KLiMgS2 [I-4m2]; PET-OMAD-S (machine-learned potential); bulk modulus B: 27 GPa
rhombohedral Mg5ZnS3Se3 [No. 146]; MACE-MPA-0 (machine-learned potential); bulk modulus B: 50 GPa
LaAg2Ga2 [I4/mmm]; PET-MAD-S 1.6 (machine-learned potential); bulk modulus B: 82 GPa
trigonal SrAl2SiSn [No. 156]; hybrid DFT (HSE06); bulk modulus B: 52 GPa
monoclinic MgBe2Se3 [No. 9]; DFT (r2SCAN); bulk modulus B: 68 GPa
tetragonal ZrPd6Sb [No. 123]; PET-OMAD-S (machine-learned potential); bulk modulus B: 160 GPa
NbAl2C2 [R-3m]; hybrid DFT (HSE06); bulk modulus B: 182 GPa
In2Al2AsSb3 [Pmm2]; vdW-DF2; bulk modulus B: 36 GPa